Computed values

r²SCAN+rVV10 predicts that trigonal Ti2PoO6 [P-31m, No. 162] has a net magnetization of 0.0 μB/atom.
r²SCAN+D3 gives tetragonal BaIrN [P4/mmm, No. 123] a net magnetization of 0.0 μB/atom.
r²SCAN+rVV10 gives orthorhombic Cd2SbI [Pna21, No. 33] a net magnetization of 0.0 μB/atom.
r2SCAN predicts that SrAg2Sn2Te4 [R-3m] has a net magnetization of 0.0 μB/atom.
r2SCAN gives monoclinic CsSeO2F [Cm, No. 8] a net magnetization of 0.0 μB/atom.
r2SCAN gives KLiSiS3 [P21/c] a net magnetization of 0.0 μB/atom.
vdW-DF-cx predicts that Tl2SbF5 [Fmm2] has a net magnetization of 0.0 μB/atom.
r2SCAN gives Sc3MnC4 [Immm] a net magnetization of 0.0 μB/atom.